First-principles data

a-InGaZnO4 at a low density of 4.75 g/cm³, O atom (bonded to 2 In, 1 Ga and 1 Zn; 2.91 Å from the defect) at an O vacancy (charge +2; the missing O was bonded to 3 In and 1 Ga; nearest metals In at 2.4 Å, In at 2.6 Å, Ga at 2.7 Å, In at 3.0 Å and Zn at 3.6 Å) | HSE06 on r2SCAN geometries (remark: such values missed their lab check; a learned potential made the glass; the structure isn't a minimum in HSE06; includes a lasting rearrangement of the glass) | quadrupole coupling C_Q of ¹⁷O: 1.28 MHz
hydroxylated α-cristobalite SiO2(101) (single silanols, 4.9 OH/nm²), C atom (in C6H16MoN3; bonded to 3 H and N; one of 2 alike) of the adsorbed product of the step O-Mo(NtBu)2(NMe2)* → O-Mo(NtBu)(NMe2)(NH)* + Me2C=CH2 (earlier: Mo(NtBu)2(NMe2)2 binds at O-H and loses NMe2 as HNMe2), 0.61 nm⁻² coverage | r2SCAN ΔSCF on r2SCAN+rVV10 geometries (remark: not checked against measurements; the product may have lower forms) | core-level C 1s binding-energy shift (relative to C bonded to 3 H and N in gaseous Mo(NtBu)2(NMe2)2): 0.60 eV | initial-state part of the C 1s shift (relative to C bonded to 3 H and N in gaseous Mo(NtBu)2(NMe2)2): 1.03 eV | final-state (screening) part of the C 1s shift (relative to C bonded to 3 H and N in gaseous Mo(NtBu)2(NMe2)2): -0.43 eV